[vdW-DF3-opt1] K3ZnF6 (I4/m, tetragonal): electronic density of states near the Fermi level (within about 0.4 eV) = 0.595 states/eV per atom
[r2SCAN meta-GGA] Ga2Se2Te (I41md, tetragonal), point defect Cl_Te, 1/8 substitution: theoretical largest eigenvalue gap in the neighborhood of the Fermi level = 1.448 eV, theoretical HOMO-LUMO gap = 0.000 eV
[HSE06 hybrid DFT] Ti3Te (Pm-3m, cubic), (111) surface, 7.1 Å thick layer (remark: doubtful: it includes the strain energy of another functional's geometry): specific surface energy = 1.48 J m⁻²
[DFT (PBEsol)] BaPdAlSi2 (I-4m2, tetragonal), point defect La_Ba, 1/5 substitution: substitutional energy = -1.17 eV